Simulation summary

Fe3Ni in P63/mmc; DFT (r2SCAN); density 7.97 g/cm³; energy relative to competing phases 119 meV per atom; E_coh 4.61 eV/atom; N(E_F) 0.79 per eV per atom
La4Mg3Al in R-3m; DFT (r2SCAN); hyperbolic bandwidth 0.00 eV; CIELAB chroma 1; L* 82; CIE a* -1; b* component in CIE L*a*b* color space 1; minimum ħω_p over polarizations 2.28 eV
Zn3BeTe4 in I-42m, temperature: 900, bands: hse06, carriers: holes, doping: 19; AMSET without the carriers' screening of phonons (r2SCAN's bands fitted to HSE06's, with spin-orbit coupling); Seebeck coefficient calculated with AMSET at 900 K and a hole concentration of 10¹⁹ cm⁻³ 414 μV K⁻¹; maximum p-type power factor at 900 K from AMSET 19.7 μW/(cm K²); doping-optimised p-type AMSET power factor along the most favourable axis at 900 K 19.9 μW/(cm K²); best-to-worst-axis S²σ ratio at 900 K from AMSET, at the hole concentration that maximises the best-axis S²σ 1.0; figure of merit zT at 900 K and optimal hole doping, using an assumed value of κ_l 0.98
Pr2RuIrSi2 in P-4m2; r2SCAN, with independent particles; k (film, λ = 365 nm) 2.15; index of refraction of the film at 365 nm 2.58
β-V2N; Meep, on r2SCAN; WGP extinction ratio at 365 nm 31.7 dB; pass-axis transmittance of the wire grid at 365 nm 67 %
Mn24Al5 in I-43m; r2SCAN+DMFT at 600 K with a fixed double counting; change in resistivity ρ on lowering the assumed scattering rate from Γ to Γ/10 1 %; κ_el (DMFT, PM phase, T = 600 K) 9.4 W/(m·K)
Mg2CdS3 in P-3m1; r2SCAN+rVV10; V/N 18.4 Å³/atom
CsCl-type YCd; PBEsol with the coupling to phonons; electronic specific heat coefficient γ 7.49 mJ/(mol K²)
Ca3Al2O6 in P21; r2SCANh, of the electrons alone, at long wavelengths; double refraction 0.023; refractive index 1.694 [measured: Ca3Al2O6 (cubic, Pa-3): refractive index = 1.71 (at 589 nm, light microscopy)]
Nb9Co4Ge in I4/mcm; DFT (r2SCAN) (remark: the magnetic order is undecided); largest atom-resolved magnetic moment 1.31 μB; saturation magnetization 0.00 T; magnitude of the spin polarisation P at the Fermi energy 0.00 %; energetic preference for ferromagnetism over the lowest-lying alternative ordering -30 meV per magnetic atom
PrAsSe in P4/nmm; r2SCAN+rVV10; density 6.70 g/cm³; energy relative to competing phases 31 meV per atom; N(E_F) 0.15 per eV per atom
ZrNbSb in Pnma; DFT (r2SCAN); G 68 GPa; E-modulus 176 GPa
ordered Ta2.5Nb2.5Mo in P4/mmm; DFT (r2SCAN); formation energy per atom -0.07 eV/atom
MgNi2Sn in Fm-3m; r2SCAN+rVV10; density 7.66 g/cm³; energy relative to competing phases 7 meV per atom; E_coh 4.02 eV/atom; N(E_F) 0.47 per eV per atom
Y6Te2S in P21/c; DFT (r2SCAN); compression modulus 58 GPa
La2Cu2Tl in Cmmm; DFT (PBEsol); formation energy per atom -0.28 eV/atom
CaTa2O6 in Pbcn; Boltzmann equation in the hybrid HSE06; proportion of lattice thermal conductivity due to interband phonon tunnelling at 300 K (Boltzmann transport, HSE06) 10.20 %; ratio of maximum to minimum directional lattice thermal conductivity at 300 K from the Boltzmann transport equation with HSE06 1.89; smallest principal value of the lattice thermal conductivity tensor at 300 K (HSE06) 3.40 W/(m·K); HSE06 mean relative line width of the phonon modes at 300 K from the Peierls-Boltzmann equation 1.71 %; average κ_L at 300 K (HSE06, BTE) 4.45 W/(m·K)
CaMg4Ir in Cmcm, (061)-oriented surface; DFT (r2SCAN); E_surf 0.79 J m-2
ScPd in Fm-3m; DFT (r2SCAN); rms electron velocity at the Fermi level 5.44 10⁵ m/s; a-axis plasma energy ħω_p 5.46 eV; intraband plasma frequency for b-axis polarisation 5.46 eV; c-axis plasma energy ħω_p 5.46 eV
wurtzite AlP in P63mc; DFT (r2SCAN); computed VBM–CBM gap 2.30 eV [measured: AlP (F-43m): band gap = 2.45 eV (300 K)]
BaNiIn2 in Cmcm; DFT (r2SCAN); electrical resistivity due to phonon scattering at 300 K in the direction of highest conductivity (r²SCAN plus any spin-orbit coupling correction) 25.42 uOhm cm
K2Sb4S7 in C2/c; r2SCAN+rVV10; density 3.75 g/cm³; energy relative to competing phases -5 meV per atom; E_coh 3.33 eV/atom
ordered Hg0.5Zn0.5Se in P-4m2; r2SCAN+rVV10; density 6.90 g/cm³; energy relative to competing phases 27 meV per atom; E_coh 2.47 eV/atom
BaSr2Ag4 in Immm, (001)-oriented surface; DFT (r2SCAN); work function φ 2.50 eV